Simulation summary

scandium gallium nitride (Sc7Ga3N2) (No. 65), neutral Ga self-interstitial (Ga_i), relative to the pure elements, supercell of 24 atoms
functional: hybrid DFT (HSE06)
remark: doubtful: it includes the strain energy of another functional's geometry
E_form: 1.4 eV

Cu4Al intermetallic, (110)-oriented film, roughly 12 Å in thickness, corresponding to a {210} face of the cubic parent
functional: hybrid DFT (HSE06)
work function φ: 4.1 eV

titanium tin nitride (Ti2SnN) (No. 160), (11-20) facet, 6.1 Å thick
functional: DFT (r2SCAN)
E_surf: 1.6 J m-2

WMoS3Se, neutral Se vacancy in a sheet, 36-atom cell, from the pure elements
functional: DFT (PBEsol)
E_form: 2.5 eV

magnesium mercury lead arsenide (MgHgPb2As4) (No. 5)
functional: DFT (r2SCAN)
average volume per atom: 30 A^3/atom

InGaAl2Sb4 (P-42m), neutral Sb interstitial, 32-atom cell
functional: DFT (r2SCAN)
remark: doubtful: a label or description may not fit the structure that was computed
largest host-atom relaxation distance: 1.895 Å

BaMg4Pd (Pmma), neutral Mg-on-Pd antisite, 24-atom cell
functional: hybrid DFT (HSE06)
N(E) within ~0.4 eV of EF: 0.535 states/eV per atom

Mg5CuZn4 intermetallic (No. 123)
functional: BEEF-vdW
N(E) within ~0.4 eV of EF: 0.291 states/eV per atom

Sc4Pt2PdCu (R-3m), neutral Cu-on-Pd antisite, 32-atom cell, from the pure elements
functional: PET-OMat-S (machine-learned potential)
E_form: 1.1 eV

NbCo intermetallic (No. 62), (010) facet, 5.9 Å thick
functional: DFT (r2SCAN)
N(E) within ~0.2 eV of EF: 0.998 states/eV per atom

α-CuGaO2 (10-10) surface, 4.3 Å thick
functional: vdW-DF2
remark: doubtful: it includes the strain energy of another functional's geometry
E_surf: 1.6 J m-2

α-TiAu, Re-on-Ti substitution (Re_Ti), 1 out of 16
functional: SOGGA
N(E) within ~0.4 eV of EF: 0.614 states/eV per atom

Ba2CaAu (P4mm), La substituting for Ba (9-fold site), 1 in 16
functional: DFT (r2SCAN)
lattice parameter along the a axis: 3.915 Å
c: 10.70 Å
⟨dNN⟩ (dopant site, 9-fold coordination): 3.512 Å
lattice volume change on a per-atom basis: -1.316 %

La2GaAl5 intermetallic (No. 38)
functional: hybrid DFT (HSE06)
N(E) within ~0.4 eV of EF: 0.264 states/eV per atom

Zr8CN7 (No. 123)
functional: BEEF-vdW
N(E) within ~0.4 eV of EF: 0.311 states/eV per atom

titanium indium bismuth nitride (Ti4InBiN2) (No. 187)
functional: DFT (PBEsol)
formation energy from the elements: -1.1 eV atom⁻¹

CdGePAs (No. 9), Se-on-P substitution (Se_P), 1 out of 8
functional: MACE-MPA-0+D3(BJ) (machine-learned potential)
substitution energy E_sub: -0.2 eV

CaNi5 (P6/mmm), neutral Ca vacancy, 36-atom cell, Ni-rich
functional: DFT (r2SCAN)
E_form: 2.8 eV

InGaB2As4 (P1), (010) surface, 5.5 Å film
functional: BEEF-vdW
remark: doubtful: it includes the strain energy of another functional's geometry
E_surf: 0.6 J m-2

barium thorium silver selenide (Ba2ThAg2Se5) (No. 12)
functional: hybrid DFT (HSE06)
minimum interatomic distance: 2.643 Å

cadmium zinc sulfide (Cd3ZnS4) (No. 160), Hg-on-Zn substitution (Hg_Zn), 1 out of 4
functional: HISS
calculated max. energy gap near EF: 2.574 eV
calculated energy of the lowest unoccupied state relative to the highest occupied state: 2.574 eV

TiVMo2N4 (P-6m2), F substituting for N (next to 3 Mo and 3 V), 1 in 16
functional: PET-MAD-S 1.6 (machine-learned potential)
substitution energy E_sub: -0.4 eV

Fe3Co2Pd4Ni3 (Pmm2), neutral Pd-on-Co antisite (next to 2 Co, 4 Fe and 6 Pd), 48-atom cell, from the pure elements
functional: r²SCAN+rVV10
remark: doubtful: it includes the strain energy of another functional's geometry
E_form: -0.3 eV

rubidium manganese selenide (RbMnSe2) (No. 119), neutral missing Mn atom (v_Mn), 36-atom supercell
functional: PBEsol+DMFT
largest long-lived d-shell local moment in the paramagnetic state: 4.220 μB
instantaneous d-shell moment (maximum over sites): 4.299 μB